[HISS] O-site N complexed with added H near the boundary between amorphous Al2O3 and the (001) face of bixbyite In2O3, 7.2 Å away from interface 1, within the bixbyite In2O3 (remark: one site in one model; not checked against measurements): H binding energy at fixed charge state q = 0 (free-atom reference, positive = bound) = 4.32 eV, E_b vs. free H atom (E_F = E_v + E_g/2 in bixbyite In2O3, > 0 if bound) = 3.72 eV, energy cost of removing the bound H as a free atom with E_F at the conduction band edge of bixbyite-phase In2O3 = 3.31 eV
[HISS] Sn on Ga's site with added H near the interface of amorphous Al2O3 on amorphous InGa3Zn2O8, 0.7 Å into the amorphous InGa3Zn2O8 from interface 1 (remark: one site in one model; an unsure charge correction; not checked against measurements): H binding energy with E_F at the valence band edge of a-InGa3Zn2O8 (free-atom reference, positive = bound) = 6.37 eV, binding energy E_b referenced to an isolated H atom, positive for a bound state, for the Fermi level at the middle of the amorphous InGa3Zn2O8 band gap = 4.46 eV
[HISS] an O dangling bond (backed by one Si) with added H near the interface of SiO2 on Si(001) (model 4), 3.1 Å into the amorphous SiO2 from interface 2 (remark: one site in one model; a lower structure may be missing; the same calculation in HSE06 missed its lab check): E_bind (isolated H atom reference, E_F = E_VBM(Si), > 0 if bound) = 4.72 eV, H detachment energy to a free atom (electron chemical potential at Si midgap, positive if bound) = 4.02 eV, binding energy relative to an isolated H atom with the Fermi level at the Si conduction band minimum (positive = bound) = 3.31 eV
[HSE06] Al_Ga+H near the a-SiO2/a-InGaZnO4 interface (model 2), 2.3 Å from interface 1 on the amorphous InGaZnO4 side (remark: one site in one model; not checked against measurements): H binding energy with E_F at the valence band edge of a-InGaZnO4 (free-atom reference, positive = bound) = 5.40 eV, binding energy E_b referenced to an isolated H atom, positive for a bound state, for the Fermi level at the middle of the amorphous InGaZnO4 band gap = 4.08 eV, binding energy of H relative to a free H atom (positive if bound), Fermi level at the CBM of amorphous InGaZnO4 = 2.77 eV
[HISS] a Si dangling bond (backed by three N) with added H near the interface of SiO2 on Si3N4, 6.8 Å into the amorphous Si3N4 from interface 1 (remark: one site in one model; a lower structure may be missing; not checked against measurements): H binding energy with E_F at the valence band edge of a-Si3N4 (free-atom reference, positive = bound) = -0.29 eV, binding energy E_b referenced to an isolated H atom, positive for a bound state, for the Fermi level at the middle of the amorphous Si3N4 band gap = 2.35 eV, binding energy of H relative to a free H atom (positive if bound), Fermi level at the CBM of amorphous Si3N4 = 2.55 eV
[HSE06] Si dangling bond with three C neighbors and an added H atom near the 4H-SiC(1-100)/SiO2 interface, depth 0.3 Å in 4H-SiC, interface 1 (remark: one site in one model; a lower structure may be missing; this method missed its lab check): H binding energy at fixed charge state q = 0 (free-atom reference, positive = bound) = 3.86 eV, E_bind relative to an isolated H atom (Fermi energy at the 4H-SiC VBM, positive for exothermic binding) = 2.28 eV, H binding energy E_b (free-atom reference, positive if bound, E_F at 4H-SiC midgap) = 3.85 eV, H removal energy referenced to the free atom at E_F = E_v + E_g of 4H-SiC (positive if bound) = 3.67 eV
[HISS] O-deficient site (V_O) with added H close to the a-Al2O3/a-In3GaZn2O8 interface, 5.2 Å from interface 1 on the amorphous Al2O3 side (remark: one site in one model; not checked against measurements): H binding energy at fixed charge state q = +1 (free-atom reference, positive = bound) = 3.99 eV
[r2SCAN] substitutional tin (Sn_In) with additional hydrogen near the a-HfO2/a-In2O3 heterointerface, 6.6 Å from interface 1 on the amorphous In2O3 side (remark: one site in one model; not checked against measurements): H binding energy with E_F at the valence band edge of a-In2O3 (free-atom reference, positive = bound) = 5.13 eV, binding energy E_b referenced to an isolated H atom, positive for a bound state, for the Fermi level at the middle of the amorphous In2O3 band gap = 4.57 eV, binding energy of H relative to a free H atom (positive if bound), Fermi level at the CBM of amorphous In2O3 = 4.00 eV
[r²SCAN+rVV10] near-interface O dangling-bond defect (O bonded to two Hf) with additional H in a-HfO2/monolayer WSe2, 1.4 Å from interface 2 on the amorphous HfO2 side (remark: one site in one model; a lower structure may be missing; not checked against measurements): binding energy (positive if bound) relative to a free H atom (Fermi level at the VBM of monolayer WSe2) = 3.95 eV, binding energy (positive if bound) relative to a free H atom (Fermi level at mid-gap of monolayer WSe2) = 3.24 eV, binding energy (positive if bound) relative to a free H atom (Fermi level at the CBM of monolayer WSe2) = 2.54 eV
[r2SCAN] N dangling bond (backed by three Ga) with added H near the interface of SiO2 on the polar faces of GaN, d = 1.1 Å into GaN, interface 2: N-polar GaN(000-1)/SiO2 (remark: one site in one model; a lower structure may be missing; not checked against measurements): H binding energy at fixed charge state q = 0 (free-atom reference, positive = bound) = 4.94 eV, E_b vs. free H atom (E_F = E_V of GaN, positive when bound) = 4.94 eV, binding energy relative to an isolated H atom with the Fermi level at midgap of GaN (positive = bound) = 4.84 eV, energy released on binding a free H atom with the Fermi level at the bottom of the GaN conduction band = 3.66 eV
[HSE06] O-deficient site (V_O) with added H close to the a-HfO2/a-InGa3Zn2O8 interface, 1.0 Å from interface 1 on the amorphous HfO2 side (remark: one site in one model; not checked against measurements): H binding energy at fixed charge state q = +1 (free-atom reference, positive = bound) = 3.61 eV
[HSE06] a Ge dangling bond (backed by two Ge and one Si) with added H near the interface of SiO2 on relaxed Si0.25Ge0.75(001), 0.5 Å into the Si0.25Ge0.75 from interface 2 (remark: one site in one model; a lower structure may be missing; this method missed its lab check): H binding energy at fixed charge state q = 0 (free-atom reference, positive = bound) = 3.18 eV, E_b vs. free H atom (E_F = E_V of Si0.25Ge0.75, positive when bound) = 3.18 eV, binding energy relative to an isolated H atom with the Fermi level at midgap of Si0.25Ge0.75 (positive = bound) = 3.10 eV, energy released on binding a free H atom with the Fermi level at the bottom of the Si0.25Ge0.75 conduction band = 2.68 eV
[r2SCAN] O-deficient site (V_O) with added H close to the a-Al2O3/a-InGaZnO4 interface, 2.5 Å from interface 2 on the amorphous InGaZnO4 side (remark: one site in one model; a nearby site is lower; a lower state of another sort isn't counted; the passivant doesn't stay bonded at the defect; not checked against measurements): H binding energy at fixed charge state q = +1 (free-atom reference, positive = bound) = 3.98 eV
[r2SCAN] an N dangling bond (backed by three Ga) with added H near the interface of Al2SiO5 on GaN(0001), 1.2 Å into the GaN from interface 2, the N face, (000-1), of GaN against Al2SiO5 (remark: one site in one model; a lower structure may be missing; not checked against measurements): H binding energy at fixed charge state q = 0 (free-atom reference, positive = bound) = 4.80 eV, E_b vs. free H atom (E_F = E_V of GaN, positive when bound) = 4.80 eV, binding energy relative to an isolated H atom with the Fermi level at midgap of GaN (positive = bound) = 4.46 eV, energy released on binding a free H atom with the Fermi level at the bottom of the GaN conduction band = 3.28 eV
[HSE06] O-deficient site (V_O) with added H close to the a-HfO2/a-InGaZn4O7 interface, 5.4 Å from interface 1 on the amorphous HfO2 side (remark: one site in one model; not checked against measurements): H binding energy at fixed charge state q = +1 (free-atom reference, positive = bound) = 3.83 eV
[HISS] Si dangling bond (backed by two Ge and one Si) with added H near the interface of HfO2/SiO2 on Si0.75Ge0.25(001) strained to Si, interface 4: lower (001) face of Si0.75Ge0.25 abutting SiO2, 0.6 Å into Si0.75Ge0.25 (remark: one site in one model; a lower structure may be missing; the same calculation in HSE06 missed its lab check): H binding energy at fixed charge state q = 0 (free-atom reference, positive = bound) = 3.40 eV, E_b vs. free H atom (E_F = E_V of Si0.75Ge0.25, positive when bound) = 3.40 eV, binding energy relative to an isolated H atom with the Fermi level at midgap of Si0.75Ge0.25 (positive = bound) = 3.40 eV, energy released on binding a free H atom with the Fermi level at the bottom of the Si0.75Ge0.25 conduction band = 3.03 eV
[r2SCAN] V_Zn + H near the interface of an amorphous Al2O3 film on amorphous InGaZn4O7, 2.4 Å from interface 1 on the amorphous InGaZn4O7 side (remark: one site in one model; includes a wider rearrangement of the stack; not checked against measurements): H binding energy at fixed charge state q = 0 (free-atom reference, positive = bound) = 5.58 eV, H binding energy with E_F at the valence band edge of a-InGaZn4O7 (free-atom reference, positive = bound) = 5.07 eV, binding energy E_b referenced to an isolated H atom, positive for a bound state, for the Fermi level at the middle of the amorphous InGaZn4O7 band gap = 4.31 eV, binding energy of H relative to a free H atom (positive if bound), Fermi level at the CBM of amorphous InGaZn4O7 = 3.65 eV
[HISS] near-interface O dangling-bond defect (O bonded to two Al) with additional H in a-Al2O3/monolayer MoS2, 1.7 Å from interface 1 on the amorphous Al2O3 side (remark: one site in one model; a lower structure may be missing; not checked against measurements): H binding energy at fixed charge state q = 0 (free-atom reference, positive = bound) = 5.57 eV, binding energy (positive if bound) relative to a free H atom (Fermi level at the VBM of monolayer MoS2) = 5.57 eV, binding energy (positive if bound) relative to a free H atom (Fermi level at mid-gap of monolayer MoS2) = 4.78 eV, binding energy (positive if bound) relative to a free H atom (Fermi level at the CBM of monolayer MoS2) = 3.70 eV
[HSE06] near-interfacial N-DB (backed by 2 Si, H added) in the Si2N2O/Si(001) stack, 0.4 Å from interface 1 on the amorphous Si2N2O side (remark: one site in one model; the defect moves or rebonds away from this site; a lower structure may be missing; not checked against measurements): H binding energy at fixed charge state q = 0 (free-atom reference, positive = bound) = 3.06 eV, binding energy relative to an isolated H atom with the Fermi level at the Si conduction band minimum (positive = bound) = 3.06 eV
[r2SCAN] N dangling bond (backed by three Ga) with added H near the interface of SiO2 on the polar faces of Al0.25Ga0.75N, d = 1.1 Å into Al0.25Ga0.75N, interface 2: N-polar Al0.25Ga0.75N(000-1)/SiO2 (remark: one site in one model; the defect moves or rebonds away from this site; a lower structure may be missing; not checked against measurements): H binding energy at fixed charge state q = +1 (free-atom reference, positive = bound) = 5.10 eV
[HSE06] near-interfacial N-DB (backed by 2 Si, H added) in the Si4O5N2/Si(001) stack, 4.5 Å from interface 2 on the amorphous Si4O5N2 side (remark: one site in one model; a lower structure may be missing; not checked against measurements): H binding energy at fixed charge state q = 0 (free-atom reference, positive = bound) = 5.03 eV, E_bind (isolated H atom reference, E_F = E_VBM(Si), > 0 if bound) = 4.68 eV, H detachment energy to a free atom (electron chemical potential at Si midgap, positive if bound) = 4.12 eV, binding energy relative to an isolated H atom with the Fermi level at the Si conduction band minimum (positive = bound) = 3.56 eV
[HISS] O vacancy with added H near the interface of La-doped HfO2/SiO2 on Si(001), 0.2 Å into the amorphous HfO2 from interface 2, the first interface of SiO2 with HfO2 (remark: one site in one model; includes a wider rearrangement of the stack; not checked against measurements): H binding energy at fixed charge state q = +1 (free-atom reference, positive = bound) = 3.45 eV
[HISS] substitutional tin (Sn_Ga) with additional hydrogen near the a-HfO2/a-InGaZnO4 heterointerface, 2.9 Å from interface 1 on the amorphous InGaZnO4 side (remark: one site in one model; not checked against measurements): H binding energy with E_F at the valence band edge of a-InGaZnO4 (free-atom reference, positive = bound) = 6.06 eV, binding energy E_b referenced to an isolated H atom, positive for a bound state, for the Fermi level at the middle of the amorphous InGaZnO4 band gap = 4.29 eV, binding energy of H relative to a free H atom (positive if bound), Fermi level at the CBM of amorphous InGaZnO4 = 2.51 eV